First-principles data

compound  space group  system  theory  remark  result
In3Ag2Au5 (001) surface  C2/c, no. 15  film 5.2 angstroms in thickness  r2SCAN  doubtful: the cells may differ in a second way, such as a distortion that only some of them made, so their differences needn't come from the stated change  mean NN distance 2.729 Å; smallest interatomic separation 2.657 Å
Zn2AgMg4Sr  R-3m, no. 166  Cd_{Ag}, doped with 14.3% cadmium  r2SCAN  -  a-axis length 4.654 Å; c 29.60 Å; avg. dopant–NN distance (8 neighbors) 2.887 Å; ΔV_atom/V_atom 0.719 %
Ca3Ag2Al9  C2/m  Ge substituting for Al (8-fold site), 1 in 18  PBEsol  -  substitution energy E_sub 0.1 eV
BaCaC2O6  P21/m  B substituting for C (site 2 of 2), 1 in 8  DD-r2SCANH  -  computed gap between the highest occupied and lowest unoccupied levels 4.688 eV; net spin magnetic moment per cell 1 μB; largest on-site spin moment 0.620 μB